compound & symmetry & system & method & remark & result \\
\hline
Zr2TiSn & P4/mmm & - & PBEsol+DMFT & - & largest long-lived d-shell local moment in the paramagnetic state 0.366 μ_B; largest equal-time local magnetic moment of any d shell 1.677 μ_B; effective mass enhancement 1.125 \\
triclinic Ag2GaBSSe3 & P1 & under biaxial strain of -1% in the (001) plane & MACE-MPA-0 (machine-learned potential) & - & strain energy 0.736 meV atom⁻¹; average in-plane stress (tensile positive) -0.541 GPa \\
monoclinic ZrZnGa intermetallic & C2/m & using the ZrAuGa cell parameters & AM05 & - & near-Fermi-level density of states (DOS, window half-width ≈ 0.2 eV) 0.379 states/eV per atom \\
triclinic potassium zinc fluoride K3ZnF6 & P-1 & under biaxial strain of +3% in the (001) plane, other dimensions fixed & PET-MAD-S 1.6 (machine-learned potential) & without LO-TO splitting & highest optical phonon frequency at Γ 449 cm^-1 \\
AlGe & Cm & - & HISS & - & near-Fermi-level density of states (DOS, window half-width ≈ 0.2 eV) 0.165 states/eV per atom; average vF 12.51 10⁵ m/s \\
ZrAlC2 & P4/mmm & - & HISS+SOC & - & computed energy gap 0.00 eV \\
orthorhombic TaTi3Mo4 intermetallic & Pmmm & - & PET-OMat-S (machine-learned potential) & - & heat of formation -0.07 eV per atom \\
monoclinic tungsten aluminum oxide WAlO4 & C2/m & under biaxial strain of -1% in the (010) plane & PBEsol & - & minimum optical phonon frequency ω_min at the Γ point (imaginary modes negative) 144.1 cm^-1 \\
tetragonal magnesium copper gallium selenide Mg2CuGaSe4 & I-42m & - & PBEsol & - & computed smallest direct gap 0.939 eV \\
monoclinic CsRbH4N2 & Pm & under biaxial strain of +1.5% in the (001) plane & HSE06 & - & computed smallest direct gap 3.293 eV \\
orthorhombic yttrium scandium indium nitride Y2ScInN4 & Cmmm & - & r²SCAN & without LO-TO splitting & highest optical phonon frequency at Γ 630 cm^-1 \\
tetragonal strontium silver selenide SrAg2Se2 & I4/mmm & - & PBEsol & - & Hill-averaged shear modulus GH 19.67 GPa; modulus of elasticity (Hill average) 53.28 GPa; total-energy difference E − E_P-3m1 51.04 meV atom⁻¹; isotropic Poisson ratio (VRH) 0.354; longitudinal sound speed in the polycrystalline material 3.585 km s⁻¹ \\
rhombohedral barium silver chloride BaAgCl6 & R-3m & - & HSE06 & - & computed energy gap 0.00 eV \\
tetragonal CaSiN2 & I-42d & - & PET-OMAD-S (machine-learned potential) & - & elastic stiffness constant C44 104.3 GPa; isotropic Poisson ratio (VRH) 0.275; longitudinal sound speed in the polycrystalline material 8.391 km s⁻¹; transverse elastic wave velocity in the polycrystal 4.674 km s⁻¹; Debye temperature (elastic) 678.4 K \\
hexagonal CdAgBi intermetallic & P6_3mc & - & SCAN & - & near-Fermi-level density of states (DOS, window half-width ≈ 0.2 eV) 0.353 states/eV per atom \\
rhombohedral InGa4N2As3 & R3m & at 1.5 gigapascals & PET-OMAD-S (machine-learned potential) & - & atomic volume 18.4 Å³ per atom \\